DFT results

formula  system  theory  remark  O 1s BE shift (initial state only) vs. mean O BE of the defect-free film [eV]  defect-induced initial-state shift in the O 1s binding energy of the same atom [eV]
amorphous InGaZnO4 of low density (5.24 g/cm³)  O atom (bonded to 2 Ga and 1 Zn; 3.88 Å from the defect) at interstitial H (charge -1; as H on metal; nearest metals Ga at 1.5 Å, Zn at 2.7 Å, Ga at 2.8 Å, Ga at 3.0 Å and In at 3.0 Å)  r²SCAN  not checked against measurements; a learned potential made the glass; usually not the lowest form at this charge; without the cell's charged background, about 0.2 eV higher per unit of positive charge; with the core hole its sign may differ  -0.16  0.11